DFT results

| Crystal | Symmetry | Method | Result | experiment |
|---|---|---|---|---|
| Cu3O2(SO4) | P21 | hybrid DFT (HSE06) | theoretical least direct gap 2.70 eV | - |
| CaIrGaSn | Amm2 | DFT (r2SCAN) | interband ε2 (3 eV) 10; interband ε2 (5 eV) 7.1 | - |
| K2NaPdF6 | I4/mmm | DFT (r2SCAN) | energy above hull 0.0 meV/atom; cohesive energy 3.69 eV/atom; density 3.58 g/cm³ | density = 3.56 g/cm³ (tetragonal, calculated from X-ray cell) |
| Ca3NiIn3Sn2 | P-62m | DFT (r2SCAN) | wavelength (dip in reflectance) 420 nm; reflectance (dip in reflectance) 50 % | - |